When Cu2LaSi2 in I4/mmm, no. 139 is calculated with r2SCAN+SOC + Boltzmann transport (remark: the same calculation in r2SCAN missed its lab check), the phonon-limited electrical resistivity along a at 373 K is 17.0 μΩ·cm, the ρph along the c axis at 373 K is 16.0 μΩ·cm and the phonon-limited electrical resistivity at 373 K, averaged over directions is 16.6 μΩ·cm.